First-principles data

Q: What does r²SCAN give for TaV5Ru6 [Cmmm]?
A: The 5d orbital population per Ta atom (occupied states) is 3.8, the Ta 5d-band center vs. E_F (occupied states) is -3.72 eV, the 3d orbital population per V atom (occupied states) is 3.7, the V 3d-band center vs. E_F (occupied states) is -2.62 eV, the 4d orbital population per Ru atom (occupied states) is 7.3 and the Ru 4d-band center vs. E_F (occupied states) is -3.53 eV.

Task: estimate the r2SCAN+rVV10 result for monoclinic scandium bromide (ScBr₃) [C2/m, monoclinic].
Answer: hole effective mass at 17° from the c* axis 0.84 m₀, effective mass of holes at 17° to the a-axis 2.1 m₀ and hole eff. mass (b direction) 4.9 m₀